Computed values

NaCaLuH6 (space group P-6) was studied in PBEsol, where its C13 equals 23.86 GPa, its C33 equals 135.6 GPa, its C44 equals 40.02 GPa, its Voigt-Reuss-Hill Poisson ratio ν_VRH equals 0.200, its polycrystalline longitudinal sound velocity equals 4.955 km/s and its transverse sound velocity vt of the polycrystalline aggregate equals 3.035 km/s.

F2O3SnSr2 (space group P4/nmm) was studied in PBEsol, where its C13 equals 58.58 GPa, its C33 equals 123.7 GPa, its C44 equals 14.75 GPa, its Voigt-Reuss-Hill Poisson ratio ν_VRH equals 0.357, its polycrystalline longitudinal sound velocity equals 4.871 km/s and its transverse sound velocity vt of the polycrystalline aggregate equals 2.295 km/s.

the lithium rhodium sulfide LiRhS2 (space group P-3m1) was studied in PBEsol, where its C13 equals 41.21 GPa, its C33 equals 86.18 GPa, its C44 equals 32.56 GPa, its Voigt-Reuss-Hill Poisson ratio ν_VRH equals 0.269, its polycrystalline longitudinal sound velocity equals 5.257 km/s and its transverse sound velocity vt of the polycrystalline aggregate equals 2.955 km/s.

CsBrCl2 (space group R-3m) was studied in r²SCAN, where its C13 equals 3.18 GPa, its C33 equals 41.25 GPa, its C44 equals 4.62 GPa, its Voigt-Reuss-Hill Poisson ratio ν_VRH equals 0.278, its polycrystalline longitudinal sound velocity equals 2.525 km/s and its transverse sound velocity vt of the polycrystalline aggregate equals 1.401 km/s.